Calculated properties

Within HSE06, the oxygen-vacancy–nitrogen complex near the interface of Al2O3-capped Al0.25Ga0.75N(0001) (1.1 Å deep in a-Al2O3 on N-face Al0.25Ga0.75N (000-1), interface 2) (remark: one site in one model; the defect moves or rebonds away from this site; not checked against measurements) is found to have a passivation reaction energy relative to N2 molecules, with the Fermi level at Al0.25Ga0.75N midgap (negative if exothermic) of -1.09 eV and a passivation energy E_pass (NH3 in, 3/2 H2 out, negative = exothermic) at midgap Fermi level of Al0.25Ga0.75N of 0.02 eV.

Within HSE06, an O vacancy with added N near the interface of amorphous HfO2 on amorphous InGa3Zn2O8 (0.7 Å into the amorphous InGa3Zn2O8 from interface 1) (remark: one site in one model; a nearby site is lower; a lower state of another sort isn't counted; a lower structure may be missing; includes a wider rearrangement of the stack; an unsure charge correction; not checked against measurements) is found to have an E_reaction (passivation, N2 reservoir) at E_F = E_midgap of amorphous InGa3Zn2O8, negative for exothermic of -1.14 eV and a ΔE of the reaction defect + NH3 → passivated defect + 3/2 H2 at E_F = midgap of amorphous InGa3Zn2O8 (ΔE < 0 exothermic) of -0.03 eV.